Computed values

Within AFQMC on cohesion (with the RPA's size correction), KAlTe2 in I4/mcm is found to have an auxiliary-field QMC cohesive energy E$_{coh}$ of 3.28 eV atom⁻¹ and a correlation fraction of the cohesive energy (E$_{coh}$^corr/E$_{coh}$) of 39.6 %.
Within AFQMC on cohesion (with the RPA's size correction), HgBeSe$_{2}$ in #122 is found to have an auxiliary-field QMC cohesive energy E$_{coh}$ of 2.93 eV atom⁻¹ and a correlation fraction of the cohesive energy (E$_{coh}$^corr/E$_{coh}$) of 41.5 %.
Within AFQMC on cohesion (with the RPA's size correction), CaAl$_{2}$Sb$_{2}$O$_{7}$ in #155 is found to have an auxiliary-field QMC cohesive energy E$_{coh}$ of 5.33 eV atom⁻¹ and a correlation fraction of the cohesive energy (E$_{coh}$^corr/E$_{coh}$) of 37 %.
SrCd$_{2}$P$_{2}$ in #164 was studied in AFQMC on cohesion (with the RPA's size correction), where its auxiliary-field QMC cohesive energy E$_{coh}$ equals 2.82 eV atom⁻¹ and its correlation fraction of the cohesive energy (E$_{coh}$^corr/E$_{coh}$) equals 47.7 %.